First-principles data

HfV2Rh9 intermetallic [No. 164] was studied in optPBE-vdW, where its cell volume per atom equals 14.4 Å³/atom. CsRb2ReO4 (cesium rubidium rhenium oxide) [No. 82] ((001)-plane biaxial strain: +1.6%) was studied in MACE-MPA-0+D3(BJ) (machine-learned potential), where its cell volume per atom equals 22.3 Å³/atom.